Task: estimate the HISS+SOC result for orthorhombic Pt5Ag (No. 65) (in the unit cell of Pt5Cu).
Answer: calculated bandgap 0.00 eV

Task: estimate the hybrid DFT (HSE06) result for orthorhombic PbCd2S3 (No. 44) (uniaxial strain ∥ [001]: +4.5%).
Answer: calculated bandgap 2.46 eV

Q: What does DD-r²SCANH give for monoclinic LiTaNb2O8 (No. 8)?
A: The calculated bandgap is 4.70 eV.

Q: What does LAK give for tetragonal AgBS2 (No. 122)?
A: The calculated bandgap is 2.61 eV.

Task: estimate the hybrid DFT (HSE06) result for orthorhombic W2AgRh (No. 25) (in the unit cell of W2IrRh).
Answer: calculated bandgap 0.00 eV

Task: estimate the hybrid DFT (HSE06) result for orthorhombic ZrNbTi2N4 (No. 25).
Answer: calculated bandgap 0.00 eV

Task: estimate the DFT (PBEsol) result for orthorhombic YFe2Si2 (No. 69).
Answer: calculated bandgap 0.00 eV

Task: estimate the rev-vdW-DF2 result for trigonal WMoS3Se (No. 156).
Answer: calculated bandgap 0.72 eV

Task: estimate the HISS result for W2IrCu (Fmmm).
Answer: calculated bandgap 0.00 eV

Q: What does HSE12s give for tetragonal BaTeS2 (No. 99)?
A: The calculated bandgap is 0.00 eV.

Task: estimate the rSCAN result for monoclinic Sn7Se2Te5 (No. 12).
Answer: calculated bandgap 0.00 eV

Task: estimate the DFT (PBEsol) result for cubic Hf2NiAg (No. 225).
Answer: calculated bandgap 0.00 eV

Task: estimate the WC result for orthorhombic NbW2C2N (No. 38).
Answer: calculated bandgap 0.00 eV

Q: What does TASK give for monoclinic ZnPS3 (No. 12)?
A: The calculated bandgap is 3.38 eV.
When it is measured, the optical gap is 3.4 eV.

Task: estimate the ωB97X result for orthorhombic ZrO2 (No. 29) ([001]–[010] shear strain: +3.6%).
Answer: calculated bandgap 10.69 eV
Experimentally, unstrained ZrO2 (phase not stated) has a band gap of 5.7 eV (approximate).

Task: estimate the hybrid DFT (HSE06) result for Tl2HSeBr (P21/m) (+2.4% biaxial strain in the (001) plane).
Answer: calculated bandgap 2.20 eV

Task: estimate the M11 result for trigonal LaYCu2S4 (No. 164).
Answer: calculated bandgap 7.75 eV

Task: estimate the hybrid DFT (HSE06) result for tetragonal CuMnAs (No. 129) ((001) in-plane biaxial strain of -3%) (remark: not the ground state; doubtful: it relaxed to a cell whose proportions differ from the given one's by over 8%).
Answer: calculated bandgap 0.00 eV

Task: estimate the HISS result for rhombohedral CaTlSeBr (No. 160).
Answer: calculated bandgap 3.12 eV

Task: estimate the hybrid DFT (HSE06) result for trigonal Ba2SrTe3 (No. 164).
Answer: calculated bandgap 2.34 eV

Q: What does hybrid DFT (HSE06) give for tetragonal Mg2CdZnSe4 (No. 115) ((110) in-plane biaxial strain of +2%)?
A: The calculated bandgap is 2.53 eV.

Q: What does HISS give for cubic Re6AlGe (No. 200)?
A: The calculated bandgap is 0.00 eV.

Q: What does HISS+SOC give for KCuC2 (P4/mmm)?
A: The calculated bandgap is 3.34 eV.

Task: estimate the DFT (LDA) result for monoclinic Ba2MgCdZn2Se6 (No. 12) ((010) in-plane biaxial strain of +1.6%).
Answer: calculated bandgap 1.70 eV

Q: What does TM give for Sr3TaVO8 (R3m)?
A: The calculated bandgap is 3.83 eV.

Q: What does hybrid DFT (HSE06) give for Ga4Te3Se3 (P1)?
A: The calculated bandgap is 2.05 eV.

Q: What does r²SCAN+rVV10 give for cubic NaMoTl2F6 (No. 225)?
A: The calculated bandgap is 1.70 eV.

Q: What does DFT (PBEsol) give for tetragonal AuGaTe2 (No. 122) (in the unit cell of AuAlTe2)?
A: The calculated bandgap is 0.00 eV.

Q: What does DFT (PBEsol) give for SrHfO3 (Cmcm)?
A: The calculated bandgap is 3.98 eV.
Experiment gives SrHfO3 (cubic perovskite, Pm-3m) a band gap of 6.1 eV.

Task: estimate the hybrid DFT (HSE06) result for tetragonal GaSc4N5 (No. 82).
Answer: calculated bandgap 3.89 eV

Task: estimate the DFT (LDA) result for Ca2Zn3Si (R-3m).
Answer: calculated bandgap 0.00 eV

Task: estimate the HSE12s result for Ba2Br5 (Ibam) (-1.5% biaxial strain in the (001) plane).
Answer: calculated bandgap 0.00 eV